Simulation summary

A two-dimensional structure of NbReS4 was studied in DFT-r2SCAN, where its CBM effective mass equals 0.85 m_e.
trigonal Te [P3121, #152] was studied in r2SCAN+rVV10 (remark: doubtful: the gap is so narrow that the bands may be inverted), where its CBM effective mass equals 0.06 m_e. In the lab, Te (P3121) shows an electron mass of 0.08 m_e.
CaGaGeH [P3m1, #156] was studied in WC, where its CBM effective mass equals 0.21 m_e.
Within PW91, a two-dimensional structure of YTeI is found to have a CBM effective mass of 0.70 m_e.
Within DFT-r2SCAN, Cu4In3AlO8 [P2/m, #10] (uniaxial strain ε = -0.5% along [001]) is found to have a CBM effective mass of 0.52 m_e.
Within DFT-PBEsol, Ta2O5 [Cmmm] (+1.5% uniaxial strain along [010]) (remark: doubtful) is found to have a CBM effective mass of 0.40 m_e.
MgGeZnO3 [P3m1, #156] (in the MgCdZnO3 lattice) was studied in DFT-r2SCAN, where its CBM effective mass equals 0.52 m_e.
Within DFT-PBE, BaFe2HfO6 [R3, #146] ((10-10)-plane biaxial strain: -2%) (remark: doubtful) is found to have a CBM effective mass of 6.36 m_e.
Within DFT-PBEsol, CsBSe3 [P21/c, #14] (remark: doubtful: the differences between the cells may be largely numerical noise or rounding) is found to have a CBM effective mass of 1.07 m_e.
Within GFN1-xTB (tight binding), Sn2SiGe7C10 [C2, #5] is found to have a CBM effective mass of 0.52 m_e.
α-cristobalite SiO2 [P41212, #92] (+2.4% uniaxial deformation along [100], cell otherwise fixed) was studied in DFT-PBE, where its CBM effective mass equals 0.82 m_e. In experiments on SiO2 (amorphous), the electron mass is 0.5 m_e (film, tunnelling effective mass, thermally grown thin oxide, Fowler-Nordheim tunnelling).
Na3BiSe3 [P213, #198] was studied in DFT-PBE, where its CBM effective mass equals 0.91 m_e.
Li3P [P6/mmm, #191] was studied in GLLB-SC, where its CBM effective mass equals 0.43 m_e.
SnGeO4 [P321, #150] (P = 0.5 GPa) was studied in DFT-PBEsol, where its CBM effective mass equals 0.41 m_e.
C [Fd-3m, #227] ((001)-plane biaxial strain: -0.5%) was studied in GFN1-xTB (tight binding), where its CBM effective mass equals 0.37 m_e. In experiments on unstrained C (diamond, Fd-3m), the electron mass is 0.386 m_e (single crystal, conductivity, time-resolved cyclotron resonance).
Ba2CaHf3O9 [P4/mmm] was studied in DFT-PBE, where its CBM effective mass equals 0.48 m_e.
Within DFT-PBEsol, Li4SiCS6 [C2, #5] (remark: doubtful) is found to have a CBM effective mass of 1.15 m_e.
Within DFT (LDA), W3MoS6Se2 [P3m1] (remark: doubtful) is found to have a CBM effective mass of 0.66 m_e.
AlGaHfMoO8 [Cm] (-1.2% biaxial strain in the (010) plane) was studied in vdW-DF-C09 (remark: doubtful), where its CBM effective mass equals 1.49 m_e.
R-Nb2O5 [C2/m] (+2% uniaxial strain along [100], other dimensions held) was studied in DFT-PBEsol, where its CBM effective mass equals 0.58 m_e. Measurements on unstrained Nb2O5 (phase not stated) find an electron mass of 3 m_e (density-of-states).
Within PW91, PbCdF4 [P4/mmm, #123] (uniaxial strain ε = +1.5% along [110]) is found to have a CBM effective mass of 0.51 m_e.
Within DFT-PBEsol, Al4InN5 [Immm, #71] is found to have a CBM effective mass of 0.38 m_e.
Within PBE+D3(BJ), W2Mo2S5Te3 [Cm, #8] (remark: doubtful) is found to have a CBM effective mass of 0.63 m_e.
Within LAK, a sheet of SnZnTe2 (-1.5% biaxial strain in its plane) is found to have a CBM effective mass of 0.35 m_e.